Calculated properties

near-interface O vacancy complexed with 2 F atoms at a-Al2O3/β-Ga2O3(-201), 1.1 Å into the β-Ga2O3 from interface 1 | TASK (remark: one site in one model; shallow levels aren't counted; includes a wider rearrangement of the stack) | stable charge with the Fermi level at the VBM of β-Ga2O3 2 e | stable charge with the Fermi level at the CBM of β-Ga2O3 0.00 e